formula	case	method	remark	non-radiative electron-capture barrier by Marcus theory, starting from charge state +2 [eV]
m-hafnium dioxide	substitutional N impurity at the O site, O sublattice position coordinated by 3 Hf atoms, mean separation 2.08 Å, total spin magnetization 1 μB (charge state +2), 0 μB (charge state +1), metastable state of the +1 defect	DD-r2SCAN	it has rearranged away from the named sites; one charge is never the lowest (negative U); such barriers missed their lab check, and real ones can be far lower	0.95